orthorhombic CuLuEuTe3 [No. 63] by r²SCAN+rVV10 => m_e* along a 0.32 m_0, electron effective mass m_e* along the c direction 0.93 m_0, effective mass of electrons along the crystallographic b axis 1.3 m_0
PtAuGa2 [C2/m] by r2SCAN => plasma energy 7.62 eV, v_F,rms 10.8 ×10⁵ m/s, λ × ρ_0 9.55 ×10⁻¹⁶ Ω m², minimum unscreened plasma frequency 5.22 eV, maximum Drude plasma frequency 8.62 eV, ρλ product along the best axis 7.56 ×10⁻¹⁶ Ω m²